{"compound": "B substituting for Si at the Σ9 (221)[1-10] symmetric tilt grain boundary in diamond-cubic Si", "system": "charge -1, one solute atom per 1.33 nm²", "method": "DFT-HSE06", "remark": "not checked against measurements; no finite-size charge correction", "segregation energy at the most stable site, relative to a substitutional site in bulk Si (negative = favorable segregation) [eV]": -0.19}